{"formula": "homogeneous gas reaction in which Ru(CH2CHCHCH2)(CO)2 oxidatively adds H2O to afford RuH(CH2CHCHCH2)(OH)(CO)2", "xc": "ωB97X-D3(BJ)", "Hirshfeld partial charge on the Ru atom of the first reactant [e]": 0.31, "O–H interatomic distance for the bond undergoing reaction in the second reactant [angstrom]": 0.96, "Mayer bond order in reactant 2 of the O–H bond involved in the reaction": 1.00, "Hirshfeld charge at the O center of the second reactant [e]": -0.33}
{"formula": "homogeneous gas reaction in which RuCl2(CO)2 oxidatively adds HI to afford RuHCl2I(CO)2", "xc": "ωB97X-D3(BJ)", "Hirshfeld partial charge on the Ru atom of the first reactant [e]": 0.47, "I–H interatomic distance for the bond undergoing reaction in the second reactant [angstrom]": 1.61, "Mayer bond order in reactant 2 of the I–H bond involved in the reaction": 0.99, "Hirshfeld charge at the I center of the second reactant [e]": -0.06}
{"formula": "gas-phase oxidative addition Ru(cymene) + HF → RuH(cymene)F", "case": "cymene: p-cymene", "xc": "ωB97X-V", "Hirshfeld partial charge on the Ru atom of the first reactant [e]": 0.19}
{"formula": "the gas-phase oxygen transfer Ru(cymene) + N2O → RuO(cymene) + N2", "case": "cymene: p-cymene", "xc": "ωB97X-V", "Hirshfeld partial charge on the Ru atom of the first reactant [e]": 0.19}